Calculated properties

## triclinic Cu2MgO4 (copper magnesium oxide) (P-1)
DFT (r2SCAN) results
mass density: 4.58 g/cm^3
energy relative to the most stable decomposition products: 63 meV/atom
cohesive energy Ec: 4.21 eV/atom
DOS at the Fermi level: 0.04 per eV per atom

## KFeAs2 (Cm)
DFT (r2SCAN) results
mass density: 4.19 g/cm^3
cohesive energy Ec: 3.18 eV/atom
DOS at the Fermi level: 0.215 per eV per atom

## tetragonal lead(IV) fluoride (I4/mmm)
DFT (PBE) results
mass density: 5.49 g/cm^3
energy relative to the most stable decomposition products: -138 meV/atom
cohesive energy Ec: 3.35 eV/atom
experiment: density = 6.7 g/cm³ (293 K), cohesive energy = 3.02 eV per atom (heats of formation)

## monoclinic Rb2CuAuI6 (rubidium copper gold iodide) (C2/m)
r²SCAN+rVV10 results
mass density: 5.18 g/cm^3
energy relative to the most stable decomposition products: 12 meV/atom
cohesive energy Ec: 2.60 eV/atom

## CuZr2NbS6 (P312)
r²SCAN+rVV10 results
mass density: 4.61 g/cm^3
energy relative to the most stable decomposition products: 88 meV/atom
cohesive energy Ec: 5.52 eV/atom
DOS at the Fermi level: 0.45 per eV per atom

## orthorhombic intermetallic Re2Rh (Cmcm)
DFT (r2SCAN) results
mass density: 18.44 g/cm^3
cohesive energy Ec: 7.00 eV/atom
DOS at the Fermi level: 0.659 per eV per atom

## tetragonal Nb3Si (niobium silicide) (I-4), ISPIN = 1
DFT (r2SCAN) results
mass density: 7.47 g/cm^3
cohesive energy Ec: 6.44 eV/atom
DOS at the Fermi level: 0.69 per eV per atom
experiment: Nb3Si (hexagonal): density = 7.8 g/cm³

## monoclinic TlAgCuF5 (thallium silver copper fluoride) (C2/c)
DFT (r2SCAN) results
mass density: 6.31 g/cm^3
energy relative to the most stable decomposition products: 74 meV/atom
cohesive energy Ec: 3.33 eV/atom

## jadeite (AlNaSi2O6)
DFT (PBEsol) results
mass density: 3.31 g/cm^3
experiment: density = 3.33 g/cm³ (jadeite, 298 K)

## NaAgO2 (C2/c)
DFT (r2SCAN) results
mass density: 5.46 g/cm^3
energy relative to the most stable decomposition products: 36 meV/atom
cohesive energy Ec: 3.16 eV/atom

## rhombohedral CrMnGaC (chromium manganese gallium carbide) (R3m)
DFT (PBE) results
mass density: 6.92 g/cm^3
energy relative to the most stable decomposition products: 44 meV/atom
cohesive energy Ec: 4.72 eV/atom
DOS at the Fermi level: 0.65 per eV per atom

## tetragonal Cs5GdTe4 (cesium gadolinium telluride) (I-4)
DFT (PBE) results
mass density: 3.85 g/cm^3
energy relative to the most stable decomposition products: 45 meV/atom
cohesive energy Ec: 2.84 eV/atom